Computed values

DFT-r2SCAN gives the (001) surface of uranium molybdenum carbide (UMoC2) [Pnma] (11.0 Å film) a surface energy of 3.1 J/m2.